| crystal | space group | method | remark | calculated energy band gap [eV] | lab value |
|---|---|---|---|---|---|
| lithium samarium tungstate | No. 82 | HSE06 | 4f levels left out | 5.53 | - |
| Si2Te | No. 63 | r2SCAN | - | 0.00 | - |
| lithium thiophosphate | No. 121 | HSE06 | - | 4.05 | - |
| FeTa2O6 | P42/mnm | HSE06 | - | 2.37 | - |
| RhTaO4 | No. 109 | HSE06 | - | 2.73 | - |
| Ba5In2I2 | No. 64 | HSE06 | - | 0.17 | - |
| Ag2HgGeSeS3 | No. 7 | HSE06 | - | 1.44 | - |
| Mg3V2O8 | C2/m | HSE06 | - | 4.94 | Mg3V2O8 (Cmce): optical gap = 3.85 eV (fundamental absorption boundary, optical absorption) |